We ran r2SCAN+SOC on a neutral Sc antisite on the Pd site (Sc_Pd) (next to 8 Pd and 4 Sc) in Pd6ScLa (P4/mmm) (32-atom cell, μ_i = μ_i(pure element)) (remark: doubtful) and found that its formation energy is -0.77 eV.
When WHf2Si2 (P4/mbm) is calculated with PET-OMat-S (machine-learned potential), the shear modulus (Hill average) is 121.4 GPa, the Young's modulus (Hill average) is 296.2 GPa, the elastic constant C11 is 354.1 GPa, the elastic constant C12 is 118.1 GPa, the elastic constant C13 is 100.3 GPa and the elastic constant C33 is 262.6 GPa.
When InAuTe2 (Pccm) is calculated with r2SCAN+rVV10, the volume is 32.3 Å³/atom.
We ran SCAN+rVV10 on Lu4Ag3LiTe8 (P-3m1) and found that its electron effective mass is 0.45 m_e.
When Hf6CrSnPb (P-6) is calculated with rSCAN (remark: doubtful: it includes the strain energy of another functional's geometry), the formation energy is -0.14 eV/atom.
We ran GAM on substitutional Mo on the Cu site (Mo_Cu) in delafossite InCuO2 (1 out of 7) and found that its net spin moment of the cell is 4.926 μB and its largest spin moment on one atom is 3.571 μB.
We ran HSE06+D3 on an isolated sheet of GaSF (Pnnm) (4-layer-thick film) and found that its theoretical band gap is 4.76 eV.
We ran HSE on Ir3LuB2 (P6/mmm) and found that its density of states within about 0.4 eV of the Fermi level is 0.230 states/eV per atom.
When Lu12AsPS8 (Amm2) is calculated with SOGGA (remark: doubtful: it includes the strain energy of another functional's geometry), the energy of mixing from Lu6AsS4 and Lu6PS4 in the Cmcm structure is 0.284 meV/atom.
We ran GGA-PBEsol on substitutional S on the Cl site (S_Cl) in CrNa3Cl6 (P-31c) (1 out of 24) and found that its substitution energy is 2.37 eV.
We ran GAM on PdW2 (P4/nmm) and found that its density of states within about 0.4 eV of the Fermi level is 0.888 states/eV per atom.
We ran r²SCAN on substitutional Zn on the Au site (Zn_Au) (site 1 of 3) in Au3ScO6 (P-1) (1 out of 9) and found that its substitution energy is -1.53 eV.
We ran HSE on the (11-20) facet of WB2 (R-3m) (11.7 Å thick film) and found that its density of states within about 0.2 eV of the Fermi level is 0.166 states/eV per atom.
We ran r²SCAN on the (010) facet of InHg2CuSe4 (Cm) (8.4 Å thick film) and found that its electron affinity is 4.39 eV.
When W6Ta (R-3) is calculated with r2SCAN+D3(BJ), the density of states within about 0.2 eV of the Fermi level is 0.349 states/eV per atom.
When the (100) facet of Zn5Pd2Ir (I4/mmm) (9.7 Å thick film) is calculated with SCAN+rVV10, the work function is 4.80 eV.
When the (110) facet of Ga2PdRu (Fm-3m) (10.7 Å thick film) is calculated with HSE (remark: doubtful: it includes the strain energy of another functional's geometry), the surface energy is 1.24 J/m2.
We ran r²SCAN on Co3Ag (Pmmn) and found that its volume is 12.6 Å³/atom.
When Sr2CoOsO6 (I4/m) is calculated with HSE, the largest spin moment on one atom is 2.714 μB.
When a neutral Hf antisite on the Fe site (Hf_Fe) in FeRu4Hf3 (P4/mmm) (32-site supercell) is calculated with GGA-PBEsol, the density of states within about 0.4 eV of the Fermi level is 0.397 states/eV per atom, the spin polarisation near the Fermi level is 1.68 %, the net spin moment of the cell is 12.89 μB and the largest spin moment on one atom is 3.207 μB.
We ran r²SCAN on substitutional Pd on the Cd site (Pd_Cd) in cubic CdTe (1 out of 16) and found that its lattice constant a is 6.519 Å, its mean distance from the doped site to its 4 nearest neighbours is 2.650 Å and its change in volume per atom is -1.721 %.
When a film, in (11-20) orientation, of ZnRh2Sr (thickness t ≈ 11 Å (ordered-cell indices), Ru substitution at the outermost Rh sites) is calculated with HISS, the density of states within about 0.2 eV of the Fermi level is 0.449 states/eV per atom.
When ordered InP0.5Sb0.5 (I-42d) is calculated with PET-OMat-S (machine-learned potential), the volume is 31.1 Å³/atom.
We ran PET-OMat-S (machine-learned potential) on the (11-20) facet of AuSrP (P-6m2) (8.5 Å thick film) and found that its surface energy is 0.70 J/m2.
We ran r²SCAN on Ga4N2AsSb (P-4m2) (remark: doubtful) and found that its density of states within about 0.4 eV of the Fermi level is 0.173 states/eV per atom.
We ran GGA-PBEsol on a neutral Ti vacancy (site 1 of 2) in ZrTi2VS8 (P-1) (36-atom cell) and found that its density of states within about 0.4 eV of the Fermi level is 0.369 states/eV per atom, its net spin moment of the cell is 0.000 μB and its largest spin moment on one atom is 0.000 μB.
When Ga6Ag (P4/mmm) is calculated with GGA-PBEsol, the density of states within about 0.4 eV of the Fermi level is 0.363 states/eV per atom.
When the (101) facet of Cu2PdSc2 (P4/mbm) (12.3 Å thick film) is calculated with r²SCAN, the mean distance to the nearest neighbour is 2.513 Å, the distance between the film's outermost nuclei is 11.55 Å and the shortest distance between two atoms is 2.298 Å.
We ran GGA-PBEsol on substitutional W on the Sn site (W_Sn) in chalcopyrite SnCdP2 (I-42d) (1 out of 8) (remark: doubtful) and found that its substitution energy is 1.77 eV.
We ran DFT-LDA on Ag2Pt12ZrHf (I4/mmm) (remark: doubtful: it includes the strain energy of another functional's geometry) and found that its formation energy is -0.57 eV/atom.
When the (110) surface of Ti4Fe (I4/m) (15.0 Å film) is calculated with MS-PBEl (remark: doubtful: it includes the strain energy of another functional's geometry), the surface energy is 1.88 J/m2.
We ran HSE on Ir10Pd2Sc3La6Sb9 (C2) (middle dopant–dopant configuration) and found that its density of states within about 0.4 eV of the Fermi level is 0.462 states/eV per atom.